Calculated properties

Within r2SCAN+rVV10, bis(ethylcyclopentadienyl)ruthenium adsorbed on a full inhibitor layer of butanal (bound by butanal → C4H8O*; 0.9 per nm²) on amorphous Si3N4 with 4.3 NH2 and 4.3 NH per nm² (1.16 nm² cell) (remark: one patch of a glass that a learned potential made; the slab has a lower form) is found to have a shortest distance from the molecule's Ru to the surface's H of 2.97 Å, a height of the precursor's Ru above the undisturbed layer's top heavy atom of -1.7 Å and a net Bader charge of the adsorbed molecule of 0.01 e.